Simulation summary

Compound	System	Functional	Remark	PL band width W(0 K) for hole capture by the -2 state [eV]
monoclinic HfO2	B_i defect, spin state with total moment 0 μB for defect charge -1 and 1 μB for defect charge -2	DFT-r2SCAN	one charge is never the lowest (negative U); the host also self-traps holes; such values missed their lab check	0.54